Simulation summary

cubic TaMnRuSi (tantalum manganese ruthenium silicide) (F4̄3m) by DFT (r2SCAN) => interband onset 1.10 eV, sunlight absorbed by an opaque piece 48 %, daylight through a 10 nm film 12 %, mean interband ε2 from 800 to 2500 nm 1.9